First-principles data

compound  space group  functional  result
KCrF3  C2/m  r2SCAN+U  elastic constant C44 13.8 GPa; elastic constant C55 19.5 GPa; elastic constant C66 15.0 GPa; elastic constant C15 -6.9 GPa; elastic constant C25 -0.7 GPa; elastic constant C35 2.4 GPa
yttrium platinum germanide (Y2Pt3Ge)  R-3m  r2SCAN  elastic constant C11 284 GPa; elastic constant C12 91.5 GPa; elastic constant C13 101 GPa; elastic constant C33 275 GPa; elastic constant C44 48.4 GPa; elastic constant C14 -3.7 GPa
silver platinum fluoride (Ag2PtF8)  C2/m  r2SCAN  elastic constant C44 6.8 GPa; elastic constant C55 6.9 GPa; elastic constant C66 9.4 GPa; elastic constant C15 12.1 GPa; elastic constant C25 5.8 GPa; elastic constant C35 8.6 GPa
magnesium tantalum carbide (MgTa5C6)  C2/m  r2SCAN  elastic constant C46 28.5 GPa